When the surface reaction SiH2F(a) → SiHF(a) + H(a) on the Si termination of hexagonal MoSi2(10-11) is calculated with harmonic transition-state theory on optB88-vdW//rev-vdW-DF2 (remark: the same calculation in rev-vdW-DF2 missed its lab check on barriers), the log10 of the reverse rate constant in s⁻¹ at 300 °C, per site at unit coverages is 7.0.
When SiICH3(ads) → CH3(ads) + SiI(ads) on Mo(110) is calculated with harmonic transition-state theory on RPBE//rev-vdW-DF2 (remark: only an estimate, as no saddle converged; a reactant or product has no intact minimum), the log10 of the reverse rate constant in s⁻¹ at 300 °C, per site at unit coverages is 2.1.
When the bimolecular surface reaction of Al(CH3)3 and RhCl3 adsorbates to Al(CH3)3Cl and RhCl2 adsorbates on the (111) face of rhodium is calculated with harmonic transition-state theory on r²SCAN+rVV10//rev-vdW-DF2 (remark: the same calculation in rev-vdW-DF2 missed its lab check on barriers; a pose with a barely broken bond is lower; close to its periodic image, so may depend on the cell's size; only an estimate, as no saddle converged; the slab's lower magnetic state isn't used; further bonds break past the saddle), the log10 of the reverse rate constant in s⁻¹ at 300 °C, per site at unit coverages is 13.1.
We ran harmonic transition-state theory on rev-vdW-DF2 on cleavage of iodine from surface-bound TaI5, with TaI4 and I both staying adsorbed, on TaSi2(10-12) terminated by silicon (remark: this method missed its lab check on barriers; the surface itself rearranges; the saddle has no imaginary mode on a rigid slab; the saddle is mainly another motion than the bond's breaking; further bonds break past the saddle) and found that its log10 of the reverse rate constant in s⁻¹ at 300 °C, per site at unit coverages is -0.4.
We ran harmonic transition-state theory on r²SCAN+rVV10//rev-vdW-DF2 on CHNH2(ads) → NH2(ads) + CH(ads) on NbSi2(10-12) with Si termination (remark: the same calculation in rev-vdW-DF2 missed its lab check on barriers) and found that its log10 of the reverse rate constant in s⁻¹ at 300 °C, per site at unit coverages is -8.3.
We ran harmonic transition-state theory on optB88-vdW//rev-vdW-DF2 on the elementary step BH2N(C(CH3)(NCH3))(CH3)* → BH2* + Me-amd* on the (111) surface of iridium (Me-amd: N,N'-dimethylacetamidinate) (remark: the same calculation in rev-vdW-DF2 missed its lab check on barriers; only an estimate, as no saddle converged; further bonds break past the saddle) and found that its log10 of the reverse rate constant in s⁻¹ at 300 °C, per site at unit coverages is 7.3 and its log10 of the reaction probability per incident gas molecule at 300 °C is 0.0.
We ran harmonic transition-state theory on RPBE//rev-vdW-DF2 on the reaction HiPr-amd* → iPr-amd* + H* on Co/Si-terminated CoSi(100) (HiPr-amd: N,N'-diisopropylacetamidine, iPr-amd: N,N'-diisopropylacetamidinate) and found that its log10 of the reverse rate constant in s⁻¹ at 300 °C, per site at unit coverages is 4.6 and its log10 of the reaction probability per incident gas molecule at 300 °C is -11.1.
When the reaction RuHCl(CO)3* → RuCl(CO)3* + H* on Ru(0001) is calculated with harmonic transition-state theory on r²SCAN+rVV10//rev-vdW-DF2 (remark: the same calculation in rev-vdW-DF2 missed its lab check on barriers), the log10 of the reverse rate constant in s⁻¹ at 300 °C, per site at unit coverages is 5.8.
When the reaction Al(N(CH3)2)2* + CoCl2* → Al(N(CH3)2)2Cl* + CoCl* on Al/Co-terminated CoAl(110) is calculated with harmonic transition-state theory on r²SCAN+rVV10//rev-vdW-DF2 (remark: the same calculation in rev-vdW-DF2 missed its lab check on barriers; the energy of spin polarization is rev-vdW-DF2's; the program warned about an electronic state; may be too high, as its change with spin is borrowed; the slab's lower magnetic state isn't used), the log10 of the reverse rate constant in s⁻¹ at 300 °C, per site at unit coverages is 5.1.
When the reaction of adsorbed Al(CH3)3Cl with adsorbed Ti(CH3)Cl2 to give adsorbed Ti(CH3)2Cl2 and adsorbed Al(CH3)2Cl on Al-terminated γ-TiAl(110) is calculated with harmonic transition-state theory on r²SCAN+rVV10//rev-vdW-DF2 (remark: the same calculation in rev-vdW-DF2 missed its lab check on barriers; the saddle is only one stage's, and another may be higher; DFT didn't follow the whole path; the slab's lower magnetic state isn't used), the log10 of the reverse rate constant in s⁻¹ at 300 °C, per site at unit coverages is 2.8.
When the reaction CN* → C* + N* on Si/Ti-terminated C54-TiSi2(131) (axes a < b < c) is calculated with harmonic transition-state theory on rev-vdW-DF2 (remark: this method missed its lab check on barriers; the surface itself rearranges), the log10 of the reverse rate constant in s⁻¹ at 300 °C, per site at unit coverages is -3.7.
When the reaction Al(CH3CH(CH2)CH3)2(Cp)* → Al(CH3CH(CH2)CH3)(Cp)* + CH3CH(CH2)CH3* on Al-terminated θ-CuAl2(001) is calculated with harmonic transition-state theory on rev-vdW-DF2 (remark: this method missed its lab check on barriers; a bond is so stretched that an adsorbate may be little more than its pieces), the log10 of the reverse rate constant in s⁻¹ at 300 °C, per site at unit coverages is 7.8.